Computed values

We ran PW91 on a sheet of HfZrS4 (-1.5% biaxial strain in its plane) and found that its IP is 6.4 eV. We ran r2SCAN+rVV10 on hafnium ditelluride [P-3m1] and found that its average volume per atom is 31 Å^3/atom. We ran SevenNet-0 (machine-learned potential) on ordered TiVW0.5Mo0.5 [C2/m] and found that its modulus of rigidity (Hill average) is 30.02 GPa and its Hill-averaged Young's modulus is 84.98 GPa. When Ge1 Ir1 Ni3 Si3 [Pm] is calculated with DFT-PBE, the mean Ir-site bond distance (CN = 10) is 2.579 Å. When As2 Co2 H2 O10 Pb1 [C2/m] is calculated with PET-OMat-S (machine-learned potential) (remark: without LO-TO splitting), the highest-frequency Γ mode without LO–TO splitting is 3399 cm⁻¹. When C1 Ge2 Sn2 [Cm] is calculated with DFT-PBE, the average volume per atom is 23 Å^3/atom. When a sheet of Ti2Sn2S7Se (+3.2% uniaxial strain along a shortest lattice vector) is calculated with DFT (LDA), the DOS near EF (about ±0.2 eV) is 0.151 states/eV per atom and the uniaxial stress as force per unit width (positive for tension) is 1.963 N/m. When Al1 K1 Te2 [I4/mcm] ((001)-plane biaxial strain: +2%) is calculated with DFT-PBEsol, the relative change in the (001) interplanar spacing is -0.540 %. We ran DFT-PBEsol on Mo1 Rb4 S4 [P-43m] and found that its ΔEf is -0.9 eV/atom. We ran rev-vdW-DF2 on PbV2O6 [C2/m] and found that its shortest center-to-vertex distance in the V coordination polyhedron is 1.646 Å and its distance from V to its farthest first-shell neighbor is 1.693 Å. When antimony selenide [Pnma] ((100)-plane biaxial strain: +1.5%) is calculated with PBE+D3(BJ), the unit cell dimension a is 11.53 Å, the length of lattice vector b is 4.049 Å, the unit-cell edge length c is 11.48 Å, the ρ_calc is 5.955 g/cc, the average nearest-neighbor distance is 2.688 Å and the shortest center-to-vertex distance in the Se coordination polyhedron is 2.634 Å. Measurements on Sb2Se3 (Pnma) find a = 11.68 Å (300 K, on the paper's own axes). Measurements on unstrained Sb2Se3 (orthorhombic, Pnma) find a density of 5.81 g/cm³ (298 K). We ran DFT-PBEsol on Zr4Al3 [P6/mmm] (+2.4% biaxial strain in the (0001) plane) and found that its DOS near EF (about ±0.2 eV) is 0.505 states/eV per atom, its strain-induced change in total energy is 16.55 meV/atom and its mean in-plane stress σ∥ (positive = tensile) is 5.436 GPa. We ran PET-OMat-S (machine-learned potential) on Cd2 Ta3 [P4/mbm] and found that its ΔEf is 0.7 eV/atom. We ran GFN1-xTB (tight binding) on C4 Pb1 Si3 [P3m1] and found that its average volume per atom is 13 Å^3/atom. When YSb [Fm-3m] (on the lattice of YAs) is calculated with DFT-PBEsol, the calculated band gap is 0.0 eV. We ran DFT-PBEsol on Cl2 K2 Na2 O1 [I4/mmm] and found that its ρ_calc is 1.937 g/cc, its average nearest-neighbor distance is 2.425 Å, its unit cell dimension a is 5.134 Å, its unit-cell edge length c is 13.73 Å and its average distance from the Cl site to its first coordination shell is 2.629 Å.